First-principles data

| Compound | Symmetry | System | Method | Remark | Axial hyperfine parameter b of ⁹¹Zr (defined by A∥ = a + 2b) [MHz] |
|---|---|---|---|---|---|
| monoclinic zirconium dioxide | - | Co_{Zr}, charge -1, spin 2, about C1 symmetry, nucleus: Zr with 7 O at 2.05 to 2.29 Å, 3.82 Å from the atom with the most spin | HSE06 | hardly checked against measurements for such a metal; the isotropic part lacks core polarization | -0.71 |
| HfZrO4 | Pc | La on Zr's site next to W on Hf's site, polar orthorhombic phase, Hf and Zr in alternate (001) planes, charge -2, spin 3/2, about C1 symmetry, nucleus: Zr with 7 O at 2.05 to 2.22 Å, 3.48 Å from the atom with the most spin | HSE06 | hardly checked against measurements for such a metal; the isotropic part lacks core polarization | -0.33 |